At the RPBE//rev-vdW-DF2 level, the reaction H2O2* → 2 OH* on Rh(111) precovered with 1.3 hfac per nm² (1.57 nm² cell, hfac: hexafluoroacetylacetonate) (remark: the saddle is mainly another motion than the bond's breaking; the clean surface's value is doubtful; the clean surface's cell may differ in width) shows an energy of the transition state less that on the clean surface, both relative to the gas of -0.23 eV.
At the r2SCAN on r2SCAN+rVV10 geometries level, a free-standing (100) film of 8 cation layers cut from rock salt (Fm-3m) ZnO (2×2 cell, with 2 HF taken up on each face per 36 Å² cell) (remark: not checked against measurements; sensitive to the arrangement of H) shows a magnitude of the difference between its faces' vacuum levels of 0.01 eV.
At the rev-vdW-DF2 level, ScCp2Cl adsorbed on Al/Sc-terminated Al3Sc(111) precovered with 5.4 C2H5 per nm² (2.03 nm² cell) (remark: this method missed its lab check on clean surfaces; it binds differently on the clean surface) shows a change in adsorption energy from the clean surface (positive if weaker) of 0.69 eV.
At the HSE06 hybrid DFT level, an Y–Mg defect pair (Y_Zr–Mg_Zr) in monoclinic ZrO2 (P2_1/c, #14) (charge 0, spin 1/2, about C1 symmetry, nucleus: Zr with 7 O at 2.11 to 2.28 Å, 3.12 Å from the atom with the most spin) (remark: the isotropic part is numerically unsure by about 3 MHz; the isotropic part lacks core polarization) shows a principal ⁹¹Zr hyperfine value (smallest in size) of 2.02 MHz, a principal ⁹¹Zr hyperfine value (middle in size) of 3.35 MHz and a principal ⁹¹Zr hyperfine value (largest in size) of 3.76 MHz.
According to r2SCAN meta-GGA, Sc diffusing by the vacancy mechanism in Mo2C (Pbcn, #60) (Mo-site substitution plus Mo vacancy, a < c < b cell convention) (remark: not checked against measurements) has a solute-vacancy binding energy (positive if they attract) of 0.14 eV.
According to r2SCAN meta-GGA, a Zn–N defect pair (Zn_Sn–N_O) in rutile SnO2 (P4_2/mnm, #136) (charge +3, C1 symmetry, local vibrational mode: the 3rd highest of 3) (remark: its lab check passed, but had no case like this; may lie within the host's longitudinal optical band) has an isotope shift of the harmonic wavenumber (¹⁵N in place of ¹⁴N at the defect's N) of -4.3 cm-1.
According to optB86b-vdW on r2SCAN geometries, Cu_i diffusion in Ni3Si (Pm-3m, #221) (remark: not checked against measurements) has a migration barrier (within the (100) plane) of 0.38 eV, a migration barrier (in all three dimensions) of 1.23 eV, a solution energy at the highest saddle (against bulk Cu) of 4.05 eV, an energy of the true interstitial above the lowest form, where it takes a host atom's site of 0.26 eV and a migration barrier as a true interstitial, never resting on a host atom's site of 1.03 eV.
At the r2SCAN+rVV10 level, the band of the skeletal bend at CH bonded to two C and O (mixed with the rock of CH3 bonded to C; skeletal bend at Hf bonded to two Cl and three O; 2 modes per cell) at the reacting site after the step O-HfCl3* + iPrOH → O-HfCl2(OiPr)* + HCl (earlier: HfCl4 binds at O-H and loses Cl as HCl) on hydroxylated α-cristobalite SiO2(101) (single silanols, 4.9 OH/nm²) (simulation cell of 1.6 nm²) (remark: the product may have lower forms) shows a share of the named motion in the band of 30 %.
According to r2SCAN+rVV10, a regular Al-O bond near the interface of Al2O3 on GaN(0001) (1.1 Å into the amorphous Al2O3 from interface 2, the N face, (000-1), of GaN against Al2O3, total charge 0, reaction: among the atoms of Al-O + HF, a step that breaks Al-O and O-H and forms Al-O and O-H) (remark: one path at one site in one model; a more direct path may be much lower; more than one step, with one saddle converged; not checked against measurements) has a forward barrier of 2.36 eV and a reverse barrier of 1.97 eV.
At the RPBE//rev-vdW-DF2 level, H2O2* dissociation into OOH* + H* on the Mo(110) surface at an acac coverage of 2.3 nm⁻² (1.75 nm² cell, acac: acetylacetonate) (remark: the layer has a lower arrangement that the search missed; only an estimate, as no saddle converged; a reactant or product has no intact minimum; the clean surface's cell may differ in width; the clean surface's value is doubtful) shows an energy of the transition state less that on the clean surface, both relative to the gas of 0.71 eV.
According to HISS, interstitial H near the interface of SiO2 on Si(001) (1.2 Å into the Si from interface 1, bonded to 2 Si at charge +1, bonded to 1 Si at charge -1) (remark: one site in one model; the same calculation in HSE06 missed its lab check) has a transition level above valence band of Si (+1/-1) of 0.96 eV.
According to HSE06 hybrid DFT, an O vacancy with added H near the interface of amorphous Al2O3 on amorphous SiO2 (2.6 Å into the amorphous Al2O3 from interface 1) (remark: one site in one model; the passivant doesn't stay bonded at the defect; includes a wider rearrangement of the stack; its depth differs with its charge; this method missed its lab check) has a transition level above valence band of amorphous Al2O3 (+3/+1) of 2.75 eV.
According to DFT (PBEsol), the band of the In-O stretch of OH bonded to Ga and In (mixed with the Ga-O stretch of OH bonded to Ga and In; one mode per cell) at the reacting site before the step O-H* + O-AlMe2* → (O)2AlMe* + CH4 (earlier: AlMe3 monomer binds at O-H and loses Me as CH4) on amorphous InGaZnO4 surface with 6.9 OH groups per nm² (simulation cell of 1.2 nm²) (remark: not checked against measurements; one small patch, and a learned potential made the glass; less sure, as it couples to atoms that were held; rough, from few k-points) has an infrared intensity (per cell, summed over both in-plane directions) of 190 km/mol.
According to transition-state theory with Eckart tunneling on PW6B95-D3(BJ)//ωB97X-D3(BJ), SiF(OCH3)3 + HF → SiF2(OCH3)2 + CH3OH (gas-phase protonolysis) (remark: the same calculation in ωB97M-V missed its lab check on rates) has a log10 of the rate constant in cm³ molecule⁻¹ s⁻¹ (100 °C, high-pressure limit) of -20.8, a log10 of the rate constant in cm³ molecule⁻¹ s⁻¹ (200 °C, high-pressure limit) of -19.2, a log10 of the rate constant in cm³ molecule⁻¹ s⁻¹ (300 °C, high-pressure limit) of -18.2 and a log10 of the rate constant in cm³ molecule⁻¹ s⁻¹ (400 °C, high-pressure limit) of -17.4.
According to r2SCAN + T-matrix and Boltzmann transport, P on the Al site (P_Al) in AlSb (F-43m, #216) (q = +1, 1 unpaired spin, defect density 1e20 cm⁻³, without phonon-carrier scattering) (remark: this method missed its lab check on dopants that give free carriers; the defect's scattering is probably a little low; leaves out scattering by the defect's spin or reorientation) has a mean phonon-defect scattering rate from the force-constant change alone (0.5 THz) of 0.18 ns⁻¹, a mean phonon-defect scattering rate from the force-constant change alone (1 THz) of 4.6 ns⁻¹, a mean phonon-defect scattering rate from the force-constant change alone (1.5 THz) of 75 ns⁻¹, a mean phonon-defect scattering rate from the force-constant change alone (2 THz) of 56 ns⁻¹ and a mean phonon-defect scattering rate from the force-constant change alone (3 THz) of 35 ns⁻¹.
At the HISS level, Hf on the Ge site (Hf_Ge) in alpha-quartz GeO2 (overall spin moment 1 μB when the defect charge is +1, 0 μB when it is 0) shows a mass-weighted displacement ΔQ between the charge states (+1/0) of 3.47 amu^½ Å and a largest displacement of an atom between the charge states (+1/0) of 0.19 Å.
At the PBE0-D3(BJ)//ωB97X-D3(BJ) level, the bimolecular oxidative-addition reaction between Rh(CH2CHCH2)(CO)(g) and N2H4(g) producing Rh(CH2CHCH2)(NH2)2(CO)(g) (remark: the same calculation in ωB97M-V missed its lab check on transition metals' reaction enthalpies; a species has a lower, rearranged form) shows a reaction enthalpy at 298 K of -99.8 kJ/mol.
At the CCSD(T)//ωB97X-D3(BJ) level, gaseous NbI5 (name: niobium pentaiodide) (remark: not checked against measurements; this method's vertical and adiabatic electronic energies are in an impossible order, so at least one is poor; probably a little low, as the bonds to iodine come out too short) shows an anion vertical detachment energy of 3.35 eV.
According to r2SCAN+rVV10//rev-vdW-DF2, Al(CH3)2ClI* splitting into Al(CH3)ClI* and CH3* on the (110) facet of D0₂₃-ZrAl3, Al-terminated (remark: this method puts whole depositions too far uphill) has a reaction energy (each species adsorbed separately) of -0.44 eV.
According to HSEsol, a vacancy–S defect pair (V_Ga–S_As) in CuAu-type InGaAs2 (ordered alloy, lowest-energy configuration for each charge state) (remark: not checked against measurements) has a lowest principal value of the elastic dipole (positive if it expands the crystal) (charge 0) of -11.8 eV, a middle principal value of the elastic dipole (positive if it expands the crystal) (charge 0) of -8.9 eV and a highest principal value of the elastic dipole (positive if it expands the crystal) (charge 0) of -0.3 eV.
At the r2SCAN with semicore states level, an In atom (bonded to 6 O at 2.12 to 2.40 Å) in amorphous multicomponent oxide with In, Ga and Zn cations in a mole ratio of 3:2:1 (pristine structure from quench run 3) (remark: such values missed their lab check, which had only other elements; a learned potential made the glass) shows a quadrupole coupling C_Q of ¹¹⁵In of 179 MHz.
According to r2SCAN ΔSCF, a vacancy–Ca defect pair (V_N–Ca_Al) in 2H-AlN (charge -2, atom: N with 3 Al at 1.82 to 1.84 Å and 1 Ca at 2.23 Å, 2.2 Å from the defect) (remark: such values missed their lab check) has a core-level N 1s binding-energy shift (relative to the perfect crystal) of -1.94 eV, an initial-state part of the N 1s shift (relative to the perfect crystal) of -1.84 eV and a final-state (screening) part of the N 1s shift (relative to the perfect crystal) of -0.10 eV.
At the HSE06 hybrid DFT level, Sr on the As site (Sr_As) in As2Se3 (C2/m, #12) (4i Wyckoff site, 3 Se neighbours, mean distance 2.47 Å, chemical potentials set to the elemental phases) (remark: not checked against measurements) shows a formation energy with Fermi level in mid gap of -3.71 eV, a most stable charge with Fermi level in mid gap of -1 e, a formation energy with Fermi level at valence band top (charge +1) of -3.36 eV and a formation energy with Fermi level at valence band top (charge -1) of -3.19 eV.
At the DFT (PBEsol) level, a supported Co_6 cluster on NH2- and NH-covered β-Si3N4(10-10) (4.5 and 4.5 per nm², respectively) (no chemical reaction with the support) (remark: the same calculation in r2SCAN+rVV10 missed its lab check; may include a change of the surface itself; an atom lies within the surface; the flat form isn't level) shows an energy of the heaped or upright form less the flat-lying form of -1.79 eV.